TaAl (No. 65)
functional: r2SCAN
resistivity times mean free path along worst axis: 17.8 ×10⁻¹⁶ Ω m²

Pt<sub>2</sub>TaAl (No. 123)
functional: r2SCAN
resistivity times mean free path along worst axis: 11.7 ×10⁻¹⁶ Ω m²

BaMgAg<sub>4</sub>In<sub>2</sub> (No. 166)
functional: r2SCAN
resistivity times mean free path along worst axis: 34.7 ×10⁻¹⁶ Ω m²

Hf<sub>4</sub>MoPd<sub>3</sub> (No. 123)
functional: r2SCAN
resistivity times mean free path along worst axis: 11.7 ×10⁻¹⁶ Ω m²